Simulation summary

LaCu5 (space group F-43m)
functional: GGA-PBEsol
lowest optical phonon at the zone centre (negative if imaginary): 88.81 cm⁻¹
electron-phonon coupling constant λ: 0.287
electrons' mean free path at 300 K: 7.885 nm